Calculated properties

Crystal, Symmetry, Case, Functional, Remark, Result, observed
CoAl (cobalt aluminide), "Pm-3m, cubic", "O_i, most stable site, O next to 2 Co and 4 Al, O taken from O2 gas", r2SCAN+rVV10 on rescaled r2SCAN geometries, "not checked against measurements; run without spin, though r2SCAN would give the crystal moments", solution energy without ZPE correction 0.05 eV; solution energy E_sol with r²SCAN ZPE 0.07 eV, -
amorphous InGaZnO4 of low density (5.53 g/cm³), -, "O atom (bonded to 2 Ga and 1 Zn; 2.96 Å from the defect) at interstitial H (charge +1; as a hydroxyl; nearest metals Zn at 2.3 Å, Ga at 2.4 Å, Zn at 2.8 Å, Zn at 2.9 Å and Zn at 3.1 Å)", HSE06 on r2SCAN geometries, such values missed their lab check; a learned potential made the glass, ¹⁷O quadrupole coupling C_Q (eQV_zz/h) 5.87 MHz, -
GaBr2(CO) + Br channel of gas-phase GaBr3(CO) dissociation, -, -, PBE0-D3(BJ)//ωB97X-D3(BJ), not checked against measurements, ΔE_diss(0 K) 3.58 eV, -
α-alumina, "R-3c, rhombohedral", "In_Al, neutral", HSE06, -, smallest eigenvalue of the on-site force-constant matrix of In 20.9 eV/Å²; intermediate principal on-site spring constant k_mid of indium 30.9 eV/Å²; on-site force constant of In along the stiffest direction 30.9 eV/Å², -
4H-silicon carbide, -, "Mo_Si, on the quasi-cubic site of Si, net spin 1 μB at charge +1 and 2 μB at charge 0", DD-r2SCAN, "from an extrapolated curve; such barriers missed their lab check, and real ones can be far lower", "hole capture barrier Eb (classical, CCD, initial charge state q = 0) 0.63 eV", -
"hydroxylated monoclinic HfO2(-111) surface (2.3 terminal OH/nm², 2.3 bridging OH/nm²)", -, "surface O atom (bonded to H and Hf, and to Mg of the adsorbate; accepting an H bond from O; 0.2 Å above the adsorbate-free surface's top heavy atom) beside intact adsorbed MgCp2, coverage 0.76 per nm²", r2SCAN+rVV10, "partly dissociated, with a bond stretched by over 18%", "d(O–H) 0.96 Å; d(O–Hf) 2.12 Å; d(O–Mg_ads) 2.03 Å; length of the hydrogen bond accepted from oxygen, measured between H and the acceptor 2.10 Å", -
AlB2-type YB2, P6/mmm, r2SCAN structure, LAK + Boltzmann transport with a constant mean free path, not checked against measurements, "orbital contribution to the transverse MR ratio (3-axis avg., B·λ = 100 T·nm) 0.32 %; orbital contribution to the transverse MR ratio (3-axis avg., B·λ = 1000 T·nm) 18 %; orbital magnetoresistance with field parallel to current (average of three axes, B times mean free path = 100 T nm) 0.094 %; orbital magnetoresistance with field parallel to current (average of three axes, B times mean free path = 1000 T nm) 6.3 %", -
free pair of neutral sodium and rhodium atoms, -, "lowest electronic state found, relative to the separate atoms", scalar-relativistic MP2, "not checked against measurements; less sure, as one determinant describes the pair poorly", two-body interaction energy at 0.6 Å separation 537.7 eV, -
Ru(0001) (clean surface), -, "tricarbonyl(2,3-dimethylbutadiene)ruthenium adsorbed on a full inhibitor layer of acetylacetone (enol) (bound by Hacac → C5H7O2* + ½ H2; 2.5 per nm²), less one molecule per cell,, 1.57 nm² cell", transition-state theory on rev-vdW-DF2//r2SCAN+rVV10, "not checked against measurements; it binds more strongly between the inhibitors; the inhibitors move aside, over an unknown barrier; with estimated vibrations", common logarithm of k_des in s⁻¹ for the molecularly adsorbed species leaving intact at 150 °C 12.0, -
α-cristobalite SiO2(101) surface with 2.4 trimethylsiloxy and 2.4 OH groups per nm², -, "band of the Si-O stretch of OH bonded to Si (mixed with the motion of the slab's own bonds; 4 modes per cell), 1.6 nm² cell", rev-vdW-DF2, not checked against measurements; one of several forms of this termination, "integrated IR absorption intensity per cell, polarised along the surface normal 27 km/mol", -
CrCl(g) + e⁻ → Cr(g) + Cl⁻(g), -, -, B2GP-PLYP-D3(BJ)//ωB97X-D3(BJ), not checked against measurements, thermochemical onset at 0 K 0.33 eV, -
an O vacancy in amorphous In-Ga-Zn oxide (In:Ga:Zn = 5:1:6), -, mean over sites, DD-PBE0 + transition-state theory with r2SCAN prefactors, a learned potential made the glass; not checked against measurements; only 10 of 28 sites gave a value; in r2SCAN it would probably ionise first at most sites; a larger cell would probably lower r2SCAN's barrier at most sites, "log10 rate constant (s⁻¹) at 100 °C for the lowest-barrier vacancy migration step, q = 0 -11.5; log10 rate constant (s⁻¹) at 250 °C for the lowest-barrier vacancy migration step, q = 0 -4.2; log10 rate constant (s⁻¹) at 400 °C for the lowest-barrier vacancy migration step, q = 0 -0.2", -
reaction Mo((CH3)3CN)2(N(CH3)2)2* → Mo((CH3)3CN)2(N(CH3)2)* + N(CH3)2* on Mo(110) precovered with 1.1 (CH3)3CN per nm², -, 1.75 nm² cell, harmonic transition-state theory on r2SCAN+rVV10//rev-vdW-DF2, "the same calculation in rev-vdW-DF2 missed its lab check on clean surfaces' barriers; an adsorbed state may be short-lived; the barrier may be far too high, as the top wasn't joined to the reactant; no saddle, as the path falls straight to the products; may be too fast, as any rise to the separated fragments isn't counted", "200 °C forward rate constant, log10(k/s⁻¹) 9.6; 300 °C forward rate constant, log10(k/s⁻¹) 10.3; 400 °C forward rate constant, log10(k/s⁻¹) 10.9", -
extra H atom at an interstitial site near the amorphous HfO2/amorphous SiO2 interface, -, "5.5 Å into the amorphous HfO2 from interface 2, bonded to 1 O at charge +2, bonded to 3 Hf at charge -1, Fermi level at the VBM of amorphous HfO2, against H2 molecules", HISS, one site in one model; not checked against measurements, defect formation energy in charge state +1 -4.20 eV; defect formation energy in charge state -1 5.02 eV, -
(0001) face of beta-Si3N4 carrying 6.0 NH2 sites and 6.0 NH sites per nm², -, "band of the twist of NH2 bonded to two Si (mixed with the Mo-N stretch of N bonded to Mo and Si; Si-N stretch of N bonded to Mo and Si; the lower in wavenumber of 2 such; one mode per cell) at the reacting site after the step N-H* + MoF6 → N-MoF5* + HF, 1.5 nm² cell", r2SCAN+rVV10, the product may have lower forms, assigned motion's contribution to the vibrational band 29 %, -
dissociation of adsorbed H2 into 2 adsorbed H atoms on Ir(111), -, -, rev-vdW-DF2, "a stray imaginary mode, so a lower structure may lie near; the saddle is mainly another motion than the bond's breaking", "d(H–H) at the saddle point for the bond being cleaved 0.76 Å; imaginary frequency of the transition state (magnitude, rigid slab) 268 cm-1; q_Bader(ads) at the TS 0.01 e; ZPE(TS) − ZPE(reactant state) 0.01 eV", -
wurtzite GaN, P63mc, averaged over directions, r2SCAN + Boltzmann transport (3- and 4-phonon and isotope scattering), only informally compared with measurements, lattice thermal conductivity κL at 200 K 399 W/mK; lattice thermal conductivity κL at room temperature 240 W/mK; lattice thermal conductivity κL at 400 K 171 W/mK; lattice thermal conductivity κL at 600 K 107 W/mK, thermal conductivity = 2.2 W/(cm K) (n-type)
t-ZrO2:Ba (P42/nmc) with 3.12% Ba on the cation sublattice and 1.56% charge-compensating V_O on the O sublattice, -, "clamped to the polar phase's (001) plane at -1% biaxial strain, in its own lowest orientation, one quasi-random Zr31BaO63 cell", r2SCAN, the same calculation in r2SCAN+rVV10 missed its lab check; linear only in small fields, "orientationally averaged static dielectric constant, clamped cell 50.8; clamped out-of-plane static dielectric constant with the c axis lying in the film plane 65.1; smallest principal component of the clamped static dielectric tensor 20.8; ε2^S (static, ε1^S ≤ ε2^S ≤ ε3^S, principal values) 60.9; greatest principal value of the static relative permittivity tensor at zero strain change 70.7", -
gaseous tBuNHNH2⁺, -, "doublet, cation of: tert-butylhydrazine", ωB97X-D3(BJ), -, Hirshfeld spin population ρs of the C center without bonds to H 0.02; spin population (Hirshfeld) of the NH moiety 0.50; spin population (Hirshfeld) of the NH2 moiety 0.42, -
rock-salt niobium carbide, -, -, rev-vdW-DF2, -, maximum phonon frequency without LO-TO splitting 640 cm-1; zero-point vibrational energy (ZPVE) 0.069 eV atom⁻¹; phonon entropy at 298 K per mole of formula units 37.3 J/(mol K), -
the reaction SiI* → I* + Si* on Si-terminated PtSi(011) (axes b < a < c), -, -, optB88-vdW//rev-vdW-DF2, not checked against measurements, ΔrE for separately adsorbed species -0.21 eV, -
free pair of neutral oxygen and iridium atoms, -, "lowest electronic state found, relative to the separate atoms", scalar-relativistic MP2, "not checked against measurements; lacks spin-orbit coupling, which matters here", two-body interaction energy at 0.8 Å separation 150.3 eV; two-body interaction energy at 0.9 Å separation 84.00 eV; two-body interaction energy at 1 Å separation 46.11 eV; two-body interaction energy at 1.1 Å separation 23.57 eV; two-body interaction energy at 1.2 Å separation 9.996 eV; two-body interaction energy at 1.3 Å separation 2.013 eV, -
SiH2CH2CHCH2* → CH2CHCH2* + SiH2* on Ni/Si-terminated NiSi(111), -, -, optB88-vdW//rev-vdW-DF2, the same calculation in rev-vdW-DF2 missed its lab check, "forward barrier Ea,fwd, referenced to the adsorbed reactant 1.05 eV", -
polar o-HfO2 with 6.25% of the cations replaced by La and 1.56% of the O sites left vacant as compensation, -, "(001) film at +1% biaxial strain, one quasi-random Hf30La2O63 cell, single domain, axis 1 the long one and 3 along the polarization as counted from fluorite", r2SCAN+rVV10, not checked against measurements, stiffness coefficient C44 90 GPa; stiffness coefficient C55 76 GPa; stiffness coefficient C66 110 GPa, -